First-principles data

Calculations on alpha-TiO (-1% (001) biaxial strain) with GFN1-xTB (tight binding) (remark: doubtful: it relaxed to a cell whose proportions differ from the given one's by over 8%) yield a density of states within about 0.2 eV of the Fermi energy of 1.283 states/eV per atom, a total energy per atom referenced to zero strain of 1.263 meV atom⁻¹ and an average in-plane stress (tensile positive) of -1.983 GPa.

Calculations on GeSiCSn [Pmm2] with revTPSS yield a density of states within about 0.2 eV of the Fermi energy of 0.278 states/eV per atom.

Calculations on WTaS2Se2 [P-6m2] (under +2.25% shear between [11-20] and [0001]) with PBE+D3(BJ) yield a density of states within about 0.2 eV of the Fermi energy of 0.450 states/eV per atom, a total energy per atom referenced to zero strain of 0.499 meV atom⁻¹ and a shear component of the stress tensor of 0.351 GPa.

With PBEsol, we obtain for LaPd2Ge2 [I4/mmm] (under +6.75% shear between [100] and [001]) a density of states within about 0.2 eV of the Fermi energy of 0.551 states/eV per atom, a total energy per atom referenced to zero strain of 14.66 meV atom⁻¹ and a shear component of the stress tensor of 3.597 GPa.